Calculated properties

| Compound | Symmetry | Case | Method | Remark | E_form [eV] |
|---|---|---|---|---|---|
| trigonal Sn3SSe2 | P-3m1, no. 164 | v_S^{×} defect, 24-atom cell, from the pure elements | MACE-MPA-0 (machine-learned potential) | - | 1.37 |
| trigonal Cd2HgS3 | P3m1, no. 156 | v_S^{×} defect (site 4 of 6), 36-atom cell, from the pure elements | PBE+D4 | doubtful: it includes the strain energy of another functional's geometry | 1.91 |
| CaV2O6 | C2/m | neutral O vacancy (site 3 of 3), 27-atom cell, from the pure elements | DFT (PBE) | - | 4.25 |
| rock-salt HfN | Fm-3m | neutral Hf vacancy, 32-atom cell, N-rich | DFT (r2SCAN) | doubtful: it includes the strain energy of another functional's geometry | -2.11 |
| monoclinic SnMgO2 | P21/m, no. 11 | v_Sn^{×} defect, 32-atom cell, from the pure elements | PBE+D3(BJ) | doubtful: it includes the strain energy of another functional's geometry | 3.82 |
| monoclinic ScInYGaN4 | P2/m, no. 10 | v_Y^{×} defect, 32-atom cell, from the pure elements | BLYP | doubtful: it includes the strain energy of another functional's geometry | 6.91 |
| tetragonal Pd2Ni3 | I4/mmm, no. 139 | v_Ni^{×} defect (next to 4 Ni and 8 Pd), 25-atom cell, Pd-rich | DFT (PBE) | - | 1.03 |
| rhombohedral GaAlP2 | R3m, no. 160 | Ga_i^{×} defect, 28-atom cell, from the pure elements | SevenNet-0+D3(BJ) (machine-learned potential) | - | 2.04 |
| orthorhombic In2GaAsSb2 | Pmn21, no. 31 | v_In^{×} defect (next to 3 As and 1 Sb), 24-atom cell, from the pure elements | DFT (PBEsol) | doubtful | 2.72 |
| tetragonal NbC | I4/mmm, no. 139 | v_C^{×} defect, under -0.8% of biaxial strain in the (001) plane, 32-atom cell, Nb-rich | DFT (PBEsol) | - | -1.05 |
| monoclinic ThPd4Al8 | C2/m, no. 12 | v_Al^{×} defect (10-fold site), 26-atom cell, from the pure elements | DFT (r2SCAN) | - | 1.72 |
| fluorite-type PtAl2 | Fm-3m | neutral C interstitial, 24-atom cell, Pt-rich | DFT (PBEsol) | - | 2.94 |
| rhombohedral CoCu5 | R-3m, no. 166 | Cu_Co^{×} defect, 24-atom cell, Cu-rich | DFT (PBEsol) | - | 2.64 |
| rhombohedral Mg2GaAl3O8 | R-3m, no. 166 | Al_Mg^{×} defect, 28-atom cell, from the pure elements | DFT (r2SCAN) | - | 2.70 |
| rhombohedral Na4LiF5 | R-3m, no. 166 | Li_Na^{×} defect (site 2 of 2), 30-atom cell, from the pure elements | BLYP | doubtful: it includes the strain energy of another functional's geometry | -0.45 |
| LaYO3 | P3m1 | neutral La vacancy, 30-atom cell, from the pure elements | DFT (LDA) | - | 13.20 |
| monoclinic CaMgH4 | P21/m, no. 11 | v_H^{×} defect (site 3 of 4), 24-atom cell, from the pure elements | DFT (r2SCAN) | doubtful: it includes the strain energy of another functional's geometry | 1.43 |
| orthorhombic PbSnSSe | Pmm2, no. 25 | v_Pb^{×} defect, 32-atom cell, from the pure elements | optB88-vdW | doubtful: it includes the strain energy of another functional's geometry | 1.72 |
| nitratine (NaNO3) | - | N_i^{×} defect, 30-atom cell, from the pure elements | PET-OMat-S (machine-learned potential) | - | 2.12 |
| MnCo4Ni3 | P-4m2 | neutral Ni-on-Mn antisite, 32-atom cell, from the pure elements | PET-OMat-S (machine-learned potential) | - | 0.07 |
| orthorhombic MnP | Pnma, no. 62 | v_Mn^{×} defect, 32-atom cell, P-rich | PET-OMat-S (machine-learned potential) | - | 0.68 |
| hexagonal Hf3As2S3 | P-62m, no. 189 | v_As^{×} defect, 24-atom cell, from the pure elements | PET-OMAD-S (machine-learned potential) | - | 2.12 |
| half-Heusler MgAuSn | F-43m | neutral Sn vacancy, 24-atom cell, from the pure elements | DFT (PBE) | - | 1.59 |
| trigonal WVS3Se | P3m1, no. 156 | Va_S^{×} defect (site 3 of 3), 24-atom cell, from the pure elements | PBE+D3(BJ) | - | 3.57 |